DFT results

compound	system	method	remark	⟨d⟩ of the stretching bonds [Å]
amorphous SiO2 with 4.1 OH per nm²	band of the O-H stretch of OH bonded to Si (2 modes per cell) at the reacting site before the step O-H* + SiH2I2 → O-SiH2I* + HI, 1.5 nm² cell	rev-vdW-DF2	one small patch, and a learned potential made the glass	0.970
clean Si(001)-(2×1) surface	band of the Si-O stretch of OH bonded to Si (mixed with the bend of OH bonded to Si; the lower in wavenumber of 2 such; one mode per cell) at the reacting site after the step H2O(g) → OH* + H* (at the two atoms of one dimer (bare Si and bare Si)), slab model with a cell area of 2.4 nm²	rev-vdW-DF2	the product may have lower forms	1.675
β-Si3N4(0001) with 6.0 NH2 and 6.0 NH per nm²	band of the N-H stretch of hydrogen-bonded NH2 bonded to two Si (the higher in wavenumber of 2 such; one mode per cell) at the reacting site after the step N-H* + MoF6 → N-MoF5* + HF, 1.5 nm² cell	rev-vdW-DF2	the product may have lower forms	1.056